AsCdP (I212121); HSE06+SOC; undoped Seebeck coefficient with scattering by density of states (600 K): -856 μV/K; undoped Seebeck coefficient with scattering by density of states (900 K): -592 μV/K
Al4As4CdSe (R3m), holes in the valence band; HSE06+SOC; Seebeck coefficient at 900 K (doping 1e+18 per cm³): 658 μV/K; Seebeck coefficient at 900 K (doping 1e+19 per cm³): 461 μV/K; Seebeck coefficient at 900 K (doping 1e+20 per cm³): 274 μV/K; Seebeck coefficient at 900 K (doping 1e+21 per cm³): 129 μV/K
F6Mg2V (P42/mnm), at T = 300 K; r2SCAN+U; cubic forces at classical thermal displacements percent of harmonic: 19; four phonon percent of heat carrying phonons scattering: 8; tunnelling percent of conductivity: 5
Cs2CuH4Li (Fddd); r2SCAN meta-GGA (remark: has imaginary modes); most imaginary phonon frequency: -21 cm-1; highest phonon frequency: 1357 cm-1
AlIrO6Y (P-31c); r2SCAN meta-GGA (remark: without LO-TO splitting); top optical phonon: 757 cm⁻¹
Cr4S3Se3 (R3); r2SCAN meta-GGA (remark: without LO-TO splitting); top optical phonon: 341 cm⁻¹
Ba4CoNbO8 (Cmmm); r2SCAN+U; rms displacement at 298 K (Ba, a): 0.086 Å; rms displacement at 298 K (Ba, b): 0.074 Å; rms displacement at 298 K (Ba, c): 0.086 Å; rms displacement at 298 K (Co, a): 0.072 Å; rms displacement at 298 K (Co, b): 0.071 Å; rms displacement at 298 K (Co, c): 0.072 Å
CdCsDyTe3 (Cmcm), at T = 300 K; r2SCAN+rVV10; lattice thermal conductivity: 1.1 W/(m K); isotopically pure lattice thermal conductivity: 1.1 W/(m K); lattice thermal conductivity in 100 nm grains: 0.85 W/(m K); lattice thermal diffusivity: 0.95 mm²/s; isochoric heat capacity: 1.11 MJ/(m³ K); heat capacity weighted anharmonic linewidth percent of frequency: 2.1
T′-La2O4Pd (I4/mmm); r2SCAN meta-GGA (remark: has imaginary modes; may be too low, without LO-TO splitting); highest phonon frequency: 643 cm-1
CaGe4O9 (C2); r2SCAN meta-GGA (remark: signs depend on the cell's orientation); piezoelectric strain coefficient (d34): -8.8 pC/N; piezoelectric strain coefficient (d36): -7.2 pC/N
As4Mo5 (I4/m); r2SCAN meta-GGA; plasma energy (a): 2.4 eV; plasma energy (c): 4.7 eV
AsCrO3ScSr2 (P4/nmm); r2SCAN meta-GGA; volume: 16.7 Å³ per atom
Ca2NiWO6 (P21/c); r2SCAN+U and HSE06; static permittivity: 18.4
AsGa4P3 (P-43m); r2SCAN meta-GGA (remark: signs depend on the cell's orientation); piezoelectric stress coefficient (e14): 0.17 C/m²
Ge2Na2O7Zr (P-1), at T = 300 K; r2SCAN meta-GGA; lattice thermal conductivity: 1.7 W/(m K); isotopically pure lattice thermal conductivity: 1.7 W/(m K); lattice thermal conductivity in 100 nm grains: 1.6 W/(m K); lattice thermal diffusivity: 0.72 mm²/s; isochoric heat capacity: 2.36 MJ/(m³ K); heat capacity weighted anharmonic linewidth percent of frequency: 4.7
PdP2 (Pa-3), at 300 K; r2SCAN meta-GGA; median free path (heat carriers): 200 nm; median speed (heat carriers): 3.6 km/s; median lifetime (heat carriers): 48 ps
MnO8Sb2Ti (Cmmm); r2SCAN+U and HSE06; electronic permittivity: 4.59; ionic permittivity: 14.4; refractive index: 2.14; birefringence: 0.169; reflectance below the gap: 0.132; electronic polarisability: 17.9 Å³ per formula unit
MoN2 (P63/mmc), holes in the valence band; HSE06+SOC; Seebeck coefficient at 300 K (doping 1e+18 per cm³): 443 μV/K; Seebeck coefficient at 300 K (doping 1e+19 per cm³): 251 μV/K; Seebeck coefficient at 300 K (doping 1e+20 per cm³): 105 μV/K; Seebeck coefficient at 300 K (doping 1e+21 per cm³): 36 μV/K
CrFeLa2O6 (P21/c), at T = 600 K; r2SCAN+U; frequency below which heat is carried (50%): 55 cm-1; frequency below which heat is carried (90%): 236 cm-1
γ-LiFeO2 (I41/amd); r2SCAN+U; mean on site force constant (Li): 63 N/m; mean on site force constant (Fe): 242 N/m; mean on site force constant (O): 178 N/m
Al2OSi (I-42d), CB electrons; HSE06+SOC; Seebeck coefficient at 900 K (doping 1e+18 per cm³): 19 μV/K; Seebeck coefficient at 900 K (doping 1e+19 per cm³): 14 μV/K; Seebeck coefficient at 900 K (doping 1e+20 per cm³): -31 μV/K
O3Pd2Rb (R-3m), at T = 600 K; r2SCAN meta-GGA; median speed (heat carriers along the worst direction): 1.8 km/s; median lifetime (heat carriers along the worst direction): 8.4 ps
ErPtSn (P-62m); r2SCAN meta-GGA; highest phonon energy: 23 meV
In2Mg3S6 (R3); r2SCAN+rVV10 and r2SCAN; largest longitudinal e: 0.66 C/m²; largest longitudinal d: 15.1 pC/N; largest shear d: 20.3 pC/N; size of hydrostatic d: 0.7 pC/N; largest longitudinal g: 146 mV m/N; largest thickness coupling k2: 6.6 %